DFT results

beta-SeO2 [Pmc21] (+0.8% biaxial strain in the (001) plane) was studied in PET-OMat-S+D3(BJ) (machine-learned potential) (remark: without LO-TO splitting), where its maximum zone-center phonon frequency (no LO-TO splitting) equals 886 cm⁻¹.